Simulation summary

V interstitial in a-Ti47N33O20, largest-void insertion with ionic relaxation, mean of the per-site values by DFT (r2SCAN) (remark: a learned potential made the glass) -> Bader effective charge of V at its stable site, positive for electron loss 1.34 e, V Bader volume at the local minimum 10.0 Å³, magnetic moment on V at its relaxed site 1.40 μB, shortest interatomic distance from V after relaxation 1.95 Å